First-principles data

Sc4VMo7B8C4 (space group #38), partner: MgO(001) | r²SCAN | work of adhesion to MgO(001) by r2SCAN 0.89 J/m² | wetting ratio with MgO(001) by r2SCAN 0.14
Hf9CdSn2 (space group P4/mmm), partner: MgO(001) | r²SCAN | work of adhesion to MgO(001) by r2SCAN 1.95 J/m²
V5CuB6 (space group #38), partner: MgO(001) | r²SCAN | work of adhesion to MgO(001) by r2SCAN 2.49 J/m² | wetting ratio with MgO(001) by r2SCAN 0.44
YRu2Si2 (space group #139), partner: MgO(001) | r²SCAN | work of adhesion to MgO(001) by r2SCAN 1.00 J/m² | wetting ratio with MgO(001) by r2SCAN 0.30
Ti2Co (space group I4/mcm), partner: MgO(001) | r²SCAN | work of adhesion to MgO(001) by r2SCAN 1.46 J/m² | wetting ratio with MgO(001) by r2SCAN 0.30
Ta2Co (space group #140), partner: MgO(001) | r²SCAN | work of adhesion to MgO(001) by r2SCAN 1.46 J/m² | wetting ratio with MgO(001) by r2SCAN 0.24
LaNiC2 (space group #38), partner: MgO(001), face: (0 0 1) | r²SCAN | work of adhesion to MgO(001) by r2SCAN 0.41 J/m² | wetting ratio with MgO(001) by r2SCAN 0.12
Ta3Ru (space group P4/mmm), partner: MgO(001) | r²SCAN | work of adhesion to MgO(001) by r2SCAN 0.74 J/m² | wetting ratio with MgO(001) by r2SCAN 0.13 | energy of the interface with MgO(001) by r2SCAN 3.26 J/m²
Sc5Co2Bi (space group P4/mmm), partner: MgO(001) | r²SCAN | work of adhesion to MgO(001) by r2SCAN 1.49 J/m²
Sc6GaBi (space group #123), partner: MgO(001) | r²SCAN | work of adhesion to MgO(001) by r2SCAN 1.58 J/m²
V5B6 (space group Cmmm), partner: MgO(001) | r²SCAN | work of adhesion to MgO(001) by r2SCAN 2.49 J/m² | wetting ratio with MgO(001) by r2SCAN 0.32